Simulation summary

Q: What does DFT (PBEsol) give for v_{Pd}[0] in V6CoPd [Pm-3] (32-atom supercell, elemental reference states)?
A: The formation energy is 3.6 eV.

Task: estimate the SCAN+rVV10 result for C11b Cr2Al [I4/mmm].
Answer: density of electronic states g(E) within roughly 0.4 eV on either side of the Fermi level 0.699 states/eV per atom

Q: What does PET-MAD-S 1.6 (machine-learned potential) give for Cs2CaICl3 [Immm]?
A: The formation energy per atom is -2.3 eV/atom.

Task: estimate the PET-OMat-S (machine-learned potential) result for a neutral Ca vacancy in Ca4Mg [I4/m] (25-atom cell, Ca-rich).
Answer: formation energy 0.8 eV

Q: What does r2SCAN meta-GGA give for V_{Ru}[0] in RuCu2Al3 [P4/mmm] (periodic cell with 24 atoms) (remark: doubtful)?
A: The density of electronic states g(E) within roughly 0.4 eV on either side of the Fermi level is 0.269 states/eV per atom.

Task: estimate the DFT (PBEsol) result for Mn3Cr5Co [Imm2].
Answer: average distance from Cr to its 12 nearest neighbors 2.535 Å

Q: What does DFT-LDA give for Cu_{i}[0] in Y3NiCu2Al3 [P31m] (27-atom supercell, elemental reference states) (remark: doubtful: it includes the strain energy of another functional's geometry)?
A: The formation energy is 1.0 eV.

Task: estimate the TM result for Si_{Ga} (site 5 of 6) in In2Ga6P7As [R3m] (1 out of 18) (remark: doubtful: it includes the strain energy of another functional's geometry).
Answer: energy of substitution 1.4 eV

Q: What does HSE06 hybrid DFT give for MgBe2Se3 [Cc]?
A: The a is 6.611 Å, the lattice parameter b is 11.57 Å, the c is 6.548 Å and the conventional-cell β is 108.4 deg.

Q: What does DFT (PBEsol) give for MgCuAgGeO4 [I-4]?
A: The formation energy per atom is -1.3 eV/atom.

Task: estimate the r2SCAN meta-GGA result for Ir_{Co} in TaCoCuAl [F-43m] (1 out of 8).
Answer: a 5.984 Å, mean distance between the dopant and its 8 nearest neighbours 2.648 Å and relative change in mean atomic volume 1.311 %

Task: estimate the HSE06 hybrid DFT result for Li_{Ni} (site 2 of 2) in CoNi3Al4 [Pmmm] (1 out of 12).
Answer: near-EF spin polarization -4.99 % and highest spin moment of any atom 1.494 μB

Task: estimate the HISS result for the SrYAgSTe2 (010) surface [Cmcm] (14.3-Å-thick slab).
Answer: calculated bandgap energy 1.9 eV

Task: estimate the GAM result for BaPbTiSnO6 [Pmmm].
Answer: volume 14 A^3/atom

Task: estimate the HSE06 hybrid DFT result for Mg3Zn3S5Se [Cm].
Answer: a 6.836 Å, lattice parameter b 11.88 Å and c 6.843 Å

Q: What does DFT (PBEsol) give for a vanadium-for-Cd substitution in cinnabar-type cadmium(II) telluride [P3_121] (1 out of 12)?
A: The total spin magnetic moment of the cell is 3 μB and the highest spin moment of any atom is 2.554 μB.

Task: estimate the r2SCAN meta-GGA result for HfAu8 [I4/mmm].
Answer: a 8.944 Å, c 4.027 Å, crystallographic density Dx 18.08 g cm⁻³, mean distance to the closest neighbouring atom 2.887 Å and average distance from Au to its 12 nearest neighbors 2.942 Å

Task: estimate the PET-OMat-S (machine-learned potential) result for the CoPt2Ni (11-20) surface [R-3m] (4.0-Å-thick slab).
Answer: surface energy γ 2.1 J m⁻²

Q: What does HSE06 hybrid DFT give for the (010) surface of Co5NiGa6 [Cmmm] (6.0 Å film)?
A: The calculated bandgap energy is 0.0 eV.

Task: estimate the DFT (PBEsol) result for the Ta6W5Al (001) surface [Immm] (20.5-Å-thick slab).
Answer: work function 5.0 eV

Task: estimate the DFT (PBEsol) result for Nb_{Y} in hexagonal yttrium(III) oxide [P-3m1] (1 out of 18).
Answer: energy of substitution 4.9 eV

Q: What does WC give for In_{Ga} (site 1 of 4) in La2AgGa10 [C2/m] (1 out of 40) (remark: doubtful: it includes the strain energy of another functional's geometry)?
A: The energy of substitution is 0.4 eV.

Q: What does DFT (PBEsol) give for Ag2Al3 [P-3m1]?
A: The density of electronic states g(E) within roughly 0.4 eV on either side of the Fermi level is 0.318 states/eV per atom.

Task: estimate the EAM (force field) result for NiAu [P4/nmm].
Answer: volume 14 A^3/atom